At the r²SCAN level, In$_{3}$Ga$_{4}$Sb$_{4}$As$_{3}$ (R3m) (under biaxial strain of +3.6% in the (0001) plane) shows an atomic volume of 30.4 Å³/atom. At the GGA-PBEsol level, VMn2GaO6 (R3) shows an atomic volume of 10.0 Å³/atom. According to GGA-PBEsol, ZrNb$_{3}$Os (R3m) has an atomic volume of 17.1 Å³/atom. At the r²SCAN level, ordered Ta$_{1.5}$Nb$_{0.5}$O$_{3}$ (P$\bar{1}$) shows an atomic volume of 13.7 Å³/atom.